Simulation summary

Within PBEsol, a (11-20) slab of Sr2AgO2Br [R-3m] (thickness t = 6.0 Å) is found to have a VBM depth below vacuum of 3.81 eV.